Calculated properties

| Formula | Symmetry | Case | Functional | Remark | Formation energy per atom [eV per atom] |
|---|---|---|---|---|---|
| EuCo4P3 | P4/mmm | - | GGA-PBEsol | - | -0.9 |
| AgNiIr2Co2 | Amm2, No. 38 | - | SevenNet-0 (machine-learned potential) | - | 0.2 |
| Sr2PtZn | R3m | - | HSE | - | -0.6 |
| SrV2O4 | Cmcm | - | GGA-PBEsol | - | -2.5 |
| RuYbSe3 | Pnma, No. 62 | - | SevenNet-0 (machine-learned potential) | doubtful: it relaxed to a cell whose proportions differ from the given one's by over 8% | -0.9 |
| NbTaS5 | P4/nmm, No. 129 | - | MACE-MPA-0 (machine-learned potential) | doubtful: it relaxed to a cell whose proportions differ from the given one's by over 8% | -0.5 |
| Ba2Ca2SbBiS | I4mm, No. 107 | - | GGA-PBEsol | - | -1.4 |
| K2HgSiTe4 | P42/mcm | P-42m order with 0% unlike pairs | r²SCAN | - | -0.6 |
| Ta2Sn3Te10 | P-3m1 | - | LDA | doubtful: it includes the strain energy of another functional's geometry | -0.1 |
| MoTi3CN | Amm2, No. 38 | - | HSE | doubtful: it includes the strain energy of another functional's geometry | -1.0 |
| InSbSSe2 | P3m1 | - | r²SCAN | doubtful: it includes the strain energy of another functional's geometry | -0.5 |
| C20H16Cl4Cu4P4 | P-1, No. 2 | - | r2SCAN+rVV10 | doubtful: it includes the strain energy of another functional's geometry | -0.1 |
| Hf3TiRh4Si4 | P-1 | - | HSE | doubtful: it includes the strain energy of another functional's geometry | -1.2 |
| Mo4CoNi3Si4 | Pm | - | GGA-PBEsol | - | -0.5 |
| K2CsCl3 | P-3m1, No. 164 | - | PET-MAD-S 1.6+D3(BJ) (machine-learned potential) | - | -2.3 |
| TiMgN2 | Pnma, No. 62 | - | GGA-PBEsol | - | -1.4 |